DFT results

* Pt₄Zr₂HfGe₄ (Immm, no. 71), at 8 GPa: PBEsol calculated band gap E_g 0.00 eV
* MnCs₂Cl₅Br (I4mm, no. 107), spins parallel: PBEsol net magnetic moment μ 0.33 μB/atom
* Sn₆PdCo (R-3, no. 148): SevenNet-0 (machine-learned potential) (remark: without LO-TO splitting) maximum zone-center phonon frequency (no LO-TO splitting) 196 cm^-1
* Co₇Pt (P-6m2, no. 187): HSE06 net magnetic moment μ 1.77 μB/atom